At the PBEsol ΔSCF on r2SCAN+rVV10 geometries level, an N atom (in C5H15N2Si; bonded to 2 C and Si) of reacted SiMe2(NMe2)2 (split into C5H15N2Si (on W) and CH3 (on W)) on bare W(110) slab (adsorption density 0.88 nm⁻²) (remark: its lab check passed, but had no case like this; other products may be lower) shows a core-level N 1s binding energy (from the Fermi level, calibrated to one measured line) of 398.42 eV.
At the r2SCAN ΔSCF on r2SCAN+rVV10 geometries level, a surface Al atom (bonded to 6 Ru and 3 Al, and to Ti of the adsorbate; 0.2 Å below the adsorbate-free surface's top heavy atom; one of 2 alike) beside intact adsorbed TiI4 on bare RuAl(110) surface (adsorption density 1.00 nm⁻²) (remark: its lab check passed, but had no case like this; partly dissociated, with a bond stretched by over 18%; at best metastable, as a reacted form is lower) shows a core-level Al 2p3/2 binding-energy shift (relative to the substrate's own line) of -0.09 eV, an initial-state part of the Al 2p3/2 shift (relative to the substrate's own line) of 0.07 eV and a final-state (screening) part of the Al 2p3/2 shift (relative to the substrate's own line) of -0.16 eV.